DFT results

crystal, symmetry, case, functional, remark, result
Co, "P6_3/mmc, No. 194", "under uniaxial compression along [0001], all other stress components relaxed", DFT-PBEsol, -, dilatation ΔV/V_0 at an applied compressive strain of 12% -4.5 %; dilatation ΔV/V_0 at an applied compressive strain of 14% -4.4 %; dilatation ΔV/V_0 at an applied compressive strain of 16% -3.6 %; dilatation ΔV/V_0 at an applied compressive strain of 17% -3.0 %; dilatation ΔV/V_0 at an applied compressive strain of 18% -1.8 %
C1 Si1, "F-43m, No. 216", "(111)[1-10] shear loading, all other σ_ij = 0", DFT-r2SCAN, -, shear-induced dilatation at 1.4% shear strain 0.0 %; shear-induced dilatation at 3.5% shear strain 0.0 %; shear-induced dilatation at 7% shear strain -0.1 %; shear-induced dilatation at 10.5% shear strain -0.2 %; shear-induced dilatation at 14% shear strain -0.4 %; shear-induced dilatation at 17.5% shear strain -0.7 %
Si2 W1, "I4/mmm, No. 139", "C11b-type structure, uniaxially strained normal to (100), without Poisson contraction", DFT-r2SCAN, -, relative change in volume ΔV/V_0 under 1.2% tensile strain 1.2 %; relative change in volume ΔV/V_0 under 3% tensile strain 3.0 %; relative change in volume ΔV/V_0 under 6% tensile strain 6.0 %; relative change in volume ΔV/V_0 under 9% tensile strain 9.0 %; relative change in volume ΔV/V_0 under 12% tensile strain 12.0 %; relative change in volume ΔV/V_0 under 15% tensile strain 15.0 %
TiSi2, Fddd, "C54 structure, axes b < a < c, in tension along [011], other stresses relaxed", DFT-r2SCAN, -, relative change in volume ΔV/V_0 under 1% tensile strain 0.6 %; relative change in volume ΔV/V_0 under 2.5% tensile strain 1.6 %; relative change in volume ΔV/V_0 under 5% tensile strain 3.2 %; relative change in volume ΔV/V_0 under 7.5% tensile strain 4.7 %; relative change in volume ΔV/V_0 under 10% tensile strain 6.4 %
Ir, "Fm-3m, No. 225", "stretched along [211], otherwise unconstrained", DFT-r2SCAN, -, relative change in volume ΔV/V_0 under 1% tensile strain 0.5 %; relative change in volume ΔV/V_0 under 2.5% tensile strain 1.4 %; relative change in volume ΔV/V_0 under 5% tensile strain 2.8 %
As1 Ga1, "F-43m, No. 216", "ordered substitutional alloy with P occupying 1/4 of the As sites, charge-neutral Ga4As3P cell with P-43m symmetry, sheared on the (111) plane in the [11-2] direction, remaining stresses relaxed to zero", DFT-r2SCAN, -, shear-induced dilatation at 1.4% shear strain 0.0 %; shear-induced dilatation at 3.5% shear strain -0.1 %; shear-induced dilatation at 7% shear strain -0.1 %; shear-induced dilatation at 10.5% shear strain -0.2 %; shear-induced dilatation at 14% shear strain -0.3 %; shear-induced dilatation at 17.5% shear strain -0.6 %
W, "Im-3m, No. 229", "(112)[-1-11] shear at a constant hydrostatic pressure of 4 GPa, other stress components relaxed, stress and strain relative to the hydrostatic state", DFT-r2SCAN, -, shear-induced dilatation at 1.4% shear strain 0.0 %; shear-induced dilatation at 3.5% shear strain 0.0 %; shear-induced dilatation at 7% shear strain 0.2 %; shear-induced dilatation at 10.5% shear strain 0.4 %; shear-induced dilatation at 14% shear strain 0.7 %; shear-induced dilatation at 17.5% shear strain 1.0 %
Al1 N1, "P6_3mc, No. 186", "WZ, (11-22)[11-2-3] shear loading, other σ_ij = 0", DFT-r2SCAN, -, shear-induced dilatation at 1.4% shear strain -0.1 %; shear-induced dilatation at 3.5% shear strain -0.2 %; shear-induced dilatation at 7% shear strain -0.4 %; shear-induced dilatation at 10.5% shear strain -0.9 %; shear-induced dilatation at 12.2% shear strain -1.3 %; shear-induced dilatation at 14% shear strain -1.7 %
Ru, "P6_3/mmc, No. 194", "stretched along [10-10], otherwise unconstrained", DFT-r2SCAN, -, relative change in volume ΔV/V_0 under 15% tensile strain 8.2 %; relative change in volume ΔV/V_0 under 17.5% tensile strain 9.2 %; relative change in volume ΔV/V_0 under 20% tensile strain 10.2 %
Nb, "Im-3m, No. 229", "stretched along [110], otherwise unconstrained", DFT-r2SCAN, the structure may change to another form before the highest stress; past the first instability in r2SCAN, relative change in volume ΔV/V_0 under 45% tensile strain 23.9 %
Ru1 Si1, "Pm-3m, No. 221", "stretched along [111], otherwise unconstrained", DFT-r2SCAN, past the first instability in r2SCAN, relative change in volume ΔV/V_0 under 25% tensile strain 10.0 %; relative change in volume ΔV/V_0 under 27.5% tensile strain 10.9 %; relative change in volume ΔV/V_0 under 30% tensile strain 11.9 %; relative change in volume ΔV/V_0 under 32.5% tensile strain 12.8 %
As1 In1, "F-43m, No. 216", "stretched along [111], otherwise unconstrained", DFT-r2SCAN, -, relative change in volume ΔV/V_0 under 1% tensile strain 0.5 %; relative change in volume ΔV/V_0 under 2.5% tensile strain 1.4 %; relative change in volume ΔV/V_0 under 5% tensile strain 2.9 %; relative change in volume ΔV/V_0 under 7.5% tensile strain 4.5 %; relative change in volume ΔV/V_0 under 10% tensile strain 6.3 %; relative change in volume ΔV/V_0 under 12.5% tensile strain 8.2 %